First-principles data

Hf₃Zr₂In₂ (space group C2/m, #12) by DFT-r2SCAN => DOS(EF) 0.75 per eV per atom
Zr₄PdCu₃ (space group Pmm2, #25) by DFT-r2SCAN => DOS(EF) 0.73 per eV per atom
Ca₂Ni₄SiP₃ (space group P4mm, #99) by DFT-r2SCAN => DOS(EF) 0.51 per eV per atom
Zr₄Al₂S (space group C2/m, #12) by DFT-r2SCAN => DOS(EF) 0.63 per eV per atom
ScTaP (space group Pnma, #62) by DFT-r2SCAN => DOS(EF) 0.39 per eV per atom
AgZn₁₁Ga₁₇ (space group Cm, #8) by DFT-r2SCAN => DOS(EF) 0.30 per eV per atom
Hf₆Ga₂B (space group P-62m, #189) by DFT-r2SCAN => DOS(EF) 0.73 per eV per atom
Hf₂Mo₃B₄ (space group Pnma, #62) by DFT-r2SCAN => DOS(EF) 0.22 per eV per atom
Sc4Ru5Sn (space group P4/mmm) by DFT-r2SCAN => DOS(EF) 0.53 per eV per atom
Ti₅Co₄Au (space group P4/mmm, #123) by DFT-r2SCAN => DOS(EF) 0.64 per eV per atom
Pa₂Ir₆B (space group Fm-3m, #225) by DFT-r2SCAN => DOS(EF) 0.47 per eV per atom
Y2Pd3Sn5 (space group Cmc21) by DFT-r2SCAN => DOS(EF) 0.42 per eV per atom